Computed values

r2SCAN gives rhombohedral Cs4Hf10Zr4C7O14 (R3, no. 146) an enthalpy of formation of -2.37 eV atom⁻¹.